First-principles data

1. Pr4Si5Zn3 [P-6m2, #187]: r²SCAN (remark: 4f levels left out) theoretical band gap 0.0 eV
2. AgGdO6Ti2 [Pmn21, #31]: HSE06 theoretical band gap 3.0 eV